Within r2SCAN+rVV10 shifted to the HSE06 gap, Cs2AgNpI6 (P-3m1) is found to have a direct absorption edge (α = 1 μm⁻¹) of 3.76 eV, a calculated absorption edge offset above Eg of 0.61 eV, a direct absorption edge (α = 10 μm⁻¹) of 4.13 eV, an α at 589 nm (direct transitions only) of 0.00 per μm and an ideal PCE at 0.5 μm absorber thickness (direct transitions only) of 0.8 %.
Within r2SCAN, PrCoC₂ (Cc, monoclinic) is found to have a closest C–C contact distance of 1.37 angstrom, a first-neighbor distance r(Co–C) of 1.94 angstrom and a first-neighbor distance r(Pr–C) of 2.73 angstrom.
Within r2SCAN+U, SrFeF4 (C2/c) is found to have a calculated minimum direct energy gap of 3.18 eV.
RbH₂Cl (Pmmn, orthorhombic) was studied in r2SCAN + spin-orbit coupling, where its VB spin splitting equals 0.00 meV, its coefficient α of the SOC-induced valence-band spin splitting equals 0.00 eV Å, its spin-splitting energy ΔE (CB) equals 0.00 meV and its conduction-band spin-splitting coefficient α equals 0.00 eV Å.